The (001) surface of KPt3In5Ga (space group Pmmn) was studied in r²SCAN+rVV10, where its E_surf equals 0.19 J m-2.
Within PBEsol, Ni3Cu2 (space group C2/m) (remark: the magnetic order is undecided) is found to have a maximum local magnetic moment of 0.63 μB, a saturation magnetization of 0.00 T, an unsigned degree of spin polarisation at EF of 0.00 % and an energy gain of the FM state over the most stable alternative spin configuration of -2 meV per magnetic atom.
La4CuAl3O12 (space group R-3, No. 148) was studied in r2SCAN, where its calculated electronic band gap equals 1.27 eV.
KBa2CoN3 (space group P21/m, No. 11) was studied in r2SCAN, where its ρ_calc equals 4.47 g/cc, its cohesion energy equals 3.86 eV/atom and its total density of states (TDOS) at EF equals 0.178 per eV per atom.
Within HSE06, Mg5Ta4O15 (space group P1) is found to have a calculated electronic band gap of 4.95 eV.
Cs3SeS4 (space group C2/m, No. 12) was studied in r²SCAN+rVV10, where its B0 equals 12 GPa.
Within r2SCAN, the (010) surface of Li4WO5 (space group P-1, No. 2) is found to have an E_surf of 0.62 J m-2.
Dy5Os2O12 (space group C2/m, No. 12) was studied in r2SCAN (remark: 4f moments left out), where its magnetic moment equals 0.00 μB/atom.